Simulation summary

With HSE06+SOC, we obtain for conduction electrons in Al2Si4O10(O2) (space group P-1, triclinic) (remark: The electrons are so heavy that they may hop rather than move in bands, which the calculation assumes) a (PF/τ)_max (300 K) of 3.5 ×10¹⁰ W/(m K² s), a (PF/τ)_max (600 K) of 3.2 ×10¹⁰ W/(m K² s) and a (PF/τ)_max (900 K) of 2.4 ×10¹⁰ W/(m K² s).